{"compound": "tetragonal PdSe", "space_group": "#84", "method": "DFT-PBE", "formation energy from the elements [eV atom⁻¹]": -0.33}
{"compound": "trigonal LaNdO₃", "space_group": "#156", "system": "(0001) biaxial strain, ε∥ = +1.6%, ε⊥ = 0", "method": "DFT (LDA)", "net spin moment [Bohr magnetons per atom]": 0.60}
{"compound": "tetragonal Rb₂NaFeF₅", "space_group": "#127", "method": "DFT-r2SCAN", "maximum site-projected spin moment [μB]": 3.700}
{"compound": "orthorhombic AlTaO₄", "space_group": "#36", "system": "+3% [001] uniaxial strain", "method": "DFT (LDA)", "remark": "doubtful", "directionally averaged hole effective mass (harmonic mean) [m_0]": 1.278}
{"compound": "hcp Re", "space_group": "P63/mmc", "system": "at 15 GPa", "method": "DFT (LDA)", "electronic density of states near the Fermi level (within about 0.2 eV) [states/eV per atom]": 0.803, "mean carrier speed at the Fermi energy [10⁵ m/s]": 5.996}
{"compound": "orthorhombic GeSi₂O₆", "space_group": "#21", "system": "(010) in-plane biaxial strain of +2%", "method": "DFT-PBEsol", "longest Si–X distance (X = first-shell neighbor) [Å]": 1.627, "εzz (z normal to the (010) plane) [%]": -2.495}
{"compound": "rhombohedral AgFeC₂O₆", "space_group": "#148", "method": "DFT-PBE", "remark": "not the ground state", "cell volume per atom [Å^3/atom]": 11.3}
{"compound": "orthorhombic AlBSb₂", "space_group": "#51", "system": "external pressure of 3 GPa", "method": "mBJ", "theoretical band gap [eV]": 0.00}